Task: estimate the r²SCAN with semicore states result for an In atom (bonded to 5 O at 2.07 to 2.22 Å) in low-density a-InGaZnO4 model with ρ = 5.53 g·cm⁻³ (non-defective cell, melt-quench realization 3) (remark: such values missed their lab check, which had only other elements; a learned potential made the glass).
Answer: indium-115 quadrupolar coupling C_Q -130 MHz